{"formula": "Be3 Ni1", "sg": "Pm-3m", "case": "(110) slab, spin-paired calculation", "xc": "GGA-PBE", "work function [eV]": 4.8}
{"formula": "NdCuSi", "sg": "P63/mmc", "case": "(10-12) surface", "xc": "r²SCAN", "work function [eV]": 3.5}
{"formula": "Ba2PdAg", "sg": "Fm-3m", "case": "(110) surface", "xc": "r2SCAN+rVV10", "work function [eV]": 2.2}
{"formula": "Ba3 C1 Ir1", "sg": "Immm", "case": "(001) slab", "xc": "r2SCAN+rVV10", "work function [eV]": 2.4}
{"formula": "BaLa4Y5", "sg": "P-6m2", "case": "(0001) surface", "xc": "GGA-PBE", "work function [eV]": 2.2}
{"formula": "Cu1 N1 Ti2", "sg": "P6_3/mmc", "case": "(10-10) slab", "xc": "r²SCAN", "work function [eV]": 3.9}
{"formula": "Ag2 La1", "sg": "Imma", "case": "(011) slab", "xc": "GGA-PBE", "work function [eV]": 3.0}
{"formula": "Ca3Mg", "sg": "Pm-3m", "case": "(110) surface", "xc": "GGA-PBE", "work function [eV]": 2.6}
{"formula": "Au1 Ga2", "sg": "Fm-3m", "case": "(331) slab", "xc": "GGA-PBE", "work function [eV]": 4.3}
{"formula": "N2 Os1 Re4 Ti1", "sg": "P-3m1", "case": "(10-10) slab", "xc": "r²SCAN", "work function [eV]": 4.9}
{"formula": "P2 Th1", "sg": "P2_1/m", "case": "(001) slab", "xc": "r2SCAN+rVV10", "work function [eV]": 5.2}
{"formula": "AuIn2", "sg": "Fm-3m", "case": "(110) surface", "xc": "r2SCAN+rVV10", "work function [eV]": 4.4}